Calculated properties

| Crystal | Symmetry | System | Method | Net moment [μB per atom] | measured |
|---|---|---|---|---|---|
| NiFeB | Ima2 | +1.2% biaxial strain in the (001) plane | PBEsol | 0.70 | - |
| CrAs2P2 | P21/c | - | PBE | 0.40 | - |
| Ca3FeO4F | I4/mcm | - | r2SCAN | 0.00 | - |
| rhodochrosite (manganous carbonate) | - | - | revPBE | 0.00 | - |
| Ni2FeMn | P4/mmm | - | LDA | 1.82 | - |
| FeBa2TeO6 | Fm-3m | - | PBEsol | 0.42 | - |
| TiCl3 | P-31m | on the lattice of ZrCl3 | PBE+D3(BJ) | 0.25 | - |
| pyrophanite (MnTiO3) | R-3 | +3.38% shear strain between [1-100] and [11-20] | PBE | 0.00 | - |
| TaVS5 | Pm | - | PBE | 0.03 | - |
| L12 Ni3Pt | Pm-3m | - | vdW-DF-cx | 0.57 | saturation moment per atom = 0.38 μB (Cu3Au type (L1_2), ordered, annealed, ordered; extrapolated to 0 K) |
| layered lithium nickel dioxide | R-3m | -1.5% biaxial strain in the (0001) plane | PBE | 0.25 | - |
| Fe3Co | P4/mmm | - | PBE | 2.27 | Fe3Co (phase not stated): saturation moment per atom = 2.5 μB (approximate peak value of Fe-Co alloys near this composition) |